Simulation summary

PET-OMAD-S (machine-learned potential) run on Ni2Ga2Al (P-3m1), +0.5% equibiaxial strain in (0001) finished: atomic volume = 14 Å3/atom